Q: What does r2SCAN+rVV10 give for monoclinic AsTe (#14)?
A: The computed VBM–CBM gap is 0.65 eV.

Q: What does r2SCAN give for trigonal BaY₂WTe₆ (#164)?
A: The theoretical density is 6.40 g cm⁻³, the energy above the convex hull of competing phases is 348 meV atom⁻¹, the cohesive energy (E_coh) is 4.17 eV per atom and the total DOS at the Fermi energy is 0.18 per eV per atom.

Task: estimate the r2SCAN+rVV10 result for tetragonal Cs₂BaSnTe₄ (#121).
Answer: net magnetization 0.00 μ_B/atom

Q: What does HSE06 give for triclinic Tl₂W₂O₇ (#2)?
A: The computed VBM–CBM gap is 3.98 eV.